r2SCAN+D3(BJ)-ATM gives Ca2In8Ga (Cmmm, No. 65) a density of states within about 0.4 eV of the Fermi level of 0.425 states/eV per atom.

MS-PBEl gives Au9AgIn2 (P4/mmm, No. 123) a density of states within about 0.4 eV of the Fermi level of 0.317 states/eV per atom.

DFT (PBEsol) predicts that Pb substituting for Si (site 2 of 2) in CaZrMn4Si4 (P4/mmm) (1 in 16) has a density of states within about 0.4 eV of the Fermi level of 0.609 states/eV per atom, a net spin moment of the cell of 29.88 μB and a largest spin moment on one atom of 1.964 μB.

HISS gives a neutral Zn monovacancy (next to 3 Si) in Ca2Zn2SiGe (P-6m2, No. 187) (24-atom host supercell) a density of states within about 0.4 eV of the Fermi level of 0.172 states/eV per atom.

DFT (r2SCAN) gives BaCu2Sb2 (P4/nmm, No. 129) a density of states within about 0.4 eV of the Fermi level of 0.308 states/eV per atom.

vdW-DF3-opt1 predicts that a Sr atom occupying a La lattice site in La2Ni2GeAs (P-6m2, No. 187) (sublattice concentration 1/8) has a density of states within about 0.4 eV of the Fermi level of 0.733 states/eV per atom.

hybrid DFT (HSE06) gives a neutral Ni monovacancy in MgNiSi (I4/mmm, No. 139) (30-atom host supercell) a density of states within about 0.4 eV of the Fermi level of 0.300 states/eV per atom.

DFT (PBEsol) predicts that a Hf atom occupying a Np lattice site in cubic Laves phase NpIr2 (sublattice concentration 1/8) has a density of states within about 0.4 eV of the Fermi level of 1.981 states/eV per atom, a spin polarisation near the Fermi level of 58.57 %, a net spin moment of the cell of 21.99 μB and a largest spin moment on one atom of 3.099 μB.